DFT results

Formula	Case	Theory	Remark	ZPE correction to E$_a$,fwd with ordinary hydrogen (protium) [eV]	ΔZPE of the forward barrier for D [eV]	ΔZPE‡_rev (H) [eV]	ZPVE correction to the reverse reaction barrier with D [eV]	ΔZPE of reaction for H [eV]	Zero-point energy correction to the reaction energy, with deuterium [eV]
a C dangling bond (backed by three Si, a C adatom on the hollow site) near the interface of SiO2 on the polar faces of 4H-SiC (model 3)	0.5 Å into the amorphous SiO2 from interface 1, the Si face, (0001), of 4H-SiC against SiO2, total charge 0, reaction: C-H → H in one of that atom's back bonds	r2SCAN meta-GGA	one path at one site in one model; only H's modes are counted, with one too many at the saddle; the same calculation in HSE06 missed its lab check	0.037	0.026	-0.046	-0.032	0.083	0.059